BaAuGa2Ge (No. 107) by r2SCAN -> average QTAIM charge of Ba 1.28 e, average QTAIM charge of Au -1.07 e, average QTAIM charge of Ga 0.21 e, average QTAIM charge of Ge -0.62 e
CaHfRh2 (No. 123) by r2SCAN -> average QTAIM charge of Ca 1.28 e, average QTAIM charge of Hf 1.68 e, average QTAIM charge of Rh -1.48 e
Ca2Pt (No. 189) by r2SCAN -> average QTAIM charge of Ca 1.27 e, average QTAIM charge of Pt -2.53 e
ZnSnF6 (zinc hexafluorostannate) (No. 148) by r2SCAN -> average QTAIM charge of Zn 1.57 e, average QTAIM charge of Sn 2.87 e, average QTAIM charge of F -0.74 e
KNiPaTe3 (No. 11) by r2SCAN+rVV10 -> average QTAIM charge of K 0.80 e, average QTAIM charge of Ni -0.08 e, average QTAIM charge of Pa 1.80 e, average QTAIM charge of Te -0.84 e
Y2RhIn8 (P4/mmm) by r2SCAN -> average QTAIM charge of Y 1.47 e, average QTAIM charge of Rh -0.99 e, average QTAIM charge of In -0.24 e
YbV2O6 (No. 12) by r2SCAN+U -> average QTAIM charge of Yb 2.10 e, average QTAIM charge of V 2.31 e, average QTAIM charge of O -1.12 e
Y3MgC4 (No. 71) by r2SCAN -> average QTAIM charge of Y 1.62 e, average QTAIM charge of Mg 1.52 e, average QTAIM charge of C -1.47 e
Mo2P4O15 (P21) by r2SCAN+U -> average QTAIM charge of Mo 2.72 e, average QTAIM charge of P 3.92 e, average QTAIM charge of O -1.41 e
TlCu2O2 (Imma) by r2SCAN+U -> average QTAIM charge of Tl 0.65 e, average QTAIM charge of Cu 0.81 e, average QTAIM charge of O -1.13 e
Hf4RuRh3 (No. 139) by r2SCAN -> average QTAIM charge of Hf 1.60 e, average QTAIM charge of Ru -1.58 e, average QTAIM charge of Rh -1.61 e
In2Te2Se (No. 9) by r2SCAN+rVV10 -> average QTAIM charge of In 0.89 e, average QTAIM charge of Te -0.52 e, average QTAIM charge of Se -0.74 e
VO(AsO4) (Pnma) by r2SCAN -> average QTAIM charge of V 2.36 e, average QTAIM charge of As 2.90 e, average QTAIM charge of O -1.05 e
Ba8AsN2 (C2/m) by r2SCAN+rVV10 -> average QTAIM charge of Ba 0.71 e, average QTAIM charge of As -1.91 e, average QTAIM charge of N -1.88 e
PtH2Br4 (P-1) by r2SCAN+rVV10 -> average QTAIM charge of Pt 0.37 e, average QTAIM charge of H 0.28 e, average QTAIM charge of Br -0.23 e
NdNiAl (No. 189) by r2SCAN -> average QTAIM charge of Nd 1.27 e, average QTAIM charge of Ni -1.71 e, average QTAIM charge of Al 0.43 e
Ge2O3F2 (P-1) by r2SCAN -> average QTAIM charge of Ge 2.63 e, average QTAIM charge of O -1.26 e, average QTAIM charge of F -0.74 e
Sc3As2 (No. 62) by r2SCAN -> average QTAIM charge of Sc 1.35 e, average QTAIM charge of As -2.02 e
SrPd3In2 (No. 194) by r2SCAN -> average QTAIM charge of Sr 1.40 e, average QTAIM charge of Pd -0.75 e, average QTAIM charge of In 0.42 e
ZrNiIn (P-62m) by r2SCAN -> average QTAIM charge of Zr 1.50 e, average QTAIM charge of Ni -1.18 e, average QTAIM charge of In -0.32 e
Hf3TcRu2 (No. 123) by r2SCAN -> average QTAIM charge of Hf 1.50 e, average QTAIM charge of Tc -1.42 e, average QTAIM charge of Ru -1.54 e
Li4Be3(PO4)3I (P-43n) by r2SCAN -> average QTAIM charge of Li 0.91 e, average QTAIM charge of Be 1.77 e, average QTAIM charge of P 3.90 e, average QTAIM charge of O -1.65 e, average QTAIM charge of I -0.83 e
FrCeAgTe3 (P21/m) by r2SCAN+rVV10 -> average QTAIM charge of Fr 0.79 e, average QTAIM charge of Ag 0.09 e, average QTAIM charge of Ce 1.68 e, average QTAIM charge of Te -0.85 e
InSnICl2 (No. 1) by r2SCAN+rVV10 -> average QTAIM charge of In 0.74 e, average QTAIM charge of Sn 1.18 e, average QTAIM charge of I -0.49 e, average QTAIM charge of Cl -0.71 e
RbCaPbF7 (No. 63) by r2SCAN -> average QTAIM charge of Rb 0.93 e, average QTAIM charge of Ca 1.70 e, average QTAIM charge of Pb 2.53 e, average QTAIM charge of F -0.74 e
Pd4Au2Ga (P1) by r2SCAN -> average QTAIM charge of Pd -0.10 e, average QTAIM charge of Au -0.15 e, average QTAIM charge of Ga 0.73 e
BaPd2F11 (No. 140) by r2SCAN -> average QTAIM charge of Ba 1.81 e, average QTAIM charge of Pd 2.02 e, average QTAIM charge of F -0.53 e
Y4AuTeSe2 (P2/m) by r2SCAN+rVV10 -> average QTAIM charge of Y 1.73 e, average QTAIM charge of Au -2.21 e, average QTAIM charge of Te -1.53 e, average QTAIM charge of Se -1.58 e
K6NbP4 (No. 186) by r2SCAN+rVV10 -> average QTAIM charge of K 0.76 e, average QTAIM charge of Nb 1.45 e, average QTAIM charge of P -1.50 e
Mn3Ge5Br16 (Cm) by r2SCAN+U+rVV10 -> average QTAIM charge of Mn 1.35 e, average QTAIM charge of Ge 1.01 e, average QTAIM charge of Br -0.57 e
HfZr2Ni9 (No. 123) by r2SCAN -> average QTAIM charge of Hf 1.62 e, average QTAIM charge of Zr 1.59 e, average QTAIM charge of Ni -0.53 e
C14H10N2O2 (No. 2) by r2SCAN+rVV10 -> average QTAIM charge of C 0.31 e, average QTAIM charge of H 0.07 e, average QTAIM charge of O -1.20 e, average QTAIM charge of N -1.34 e